Simulation summary

When V_{Ge}^× in LaIr2GeSi (I4mm, no. 107) (25-atom supercell, referenced to the pure elements) is calculated with PET-OMat-S (machine-learned potential), the E_form is 2.54 eV. We ran hybrid DFT (HSE06) on As substituting for Se (site 1 of 3) in Zn7S4Se3 (R3m) (1 in 9) (remark: doubtful: it includes the strain energy of another functional's geometry) and found that its energy of substitution is 2.43 eV. We ran SOGGA on a (101)-oriented surface of BaAl2Si2 (I4/mmm, no. 139) (8.0-Å-thick slab) and found that its surface energy σ is 0.86 J/m2. We ran DFT (r2SCAN) on a (110)-oriented surface of BaSr4Zn (P4/mmm, no. 123) (8.5-Å-thick slab) and found that its surface energy σ is 0.38 J/m2. We ran DFT (LDA) on Ge_{Si}^× (site 3 of 4) in Si2CGe (Pmc21, no. 26) (simulation box of 32 atoms) and found that its DOS near E_F (about ±0.4 eV) is 0.088 states/eV per atom. When Ti_{Sc} (4-fold site) in CaMgSc4O8 (R3m, no. 160) (1/16 substitution) is calculated with DFT (PBEsol), the energy of substitution is 2.26 eV. When Ac2Cu2O5 (C2/m, no. 12) is calculated with DFT (PBEsol), the DOS near E_F (about ±0.2 eV) is 0.235 states/eV per atom, the shear modulus (VRH average) is 49.25 GPa, the E_VRH is 129.8 GPa, the isotropic Poisson ratio (VRH) is 0.318, the longitudinal sound velocity v_l (polycrystalline) is 4.752 km s⁻¹ and the aggregate shear-wave velocity V_S is 2.456 km s⁻¹. When KBaHgBi (F-43m, no. 216) is calculated with hybrid DFT (HSE06), the volume per atom is 37.6 Å^3/atom. When a neutral Al vacancy (site 3 of 3) in Ag7Al3 (P1) (30-atom cell) is calculated with DFT (r2SCAN), the average outward relaxation of the first-neighbor shell around the defect is -0.021 Å and the largest host-atom relaxation distance is 0.084 Å. We ran hybrid DFT (HSE06) on a (100)-oriented surface of CaMg2Cu4 (I4/mcm, no. 140) (7.7-Å-thick slab) (remark: doubtful) and found that its DOS near E_F (about ±0.2 eV) is 0.268 states/eV per atom. When Pd7InSb2 (I4/mmm) is calculated with DFT (r2SCAN), the ΔH_f is -0.47 eV atom⁻¹. When Ag2AuGaF6 (C2/m) is calculated with DFT (PBEsol), the calculated direct gap E_g,dir is 1.349 eV.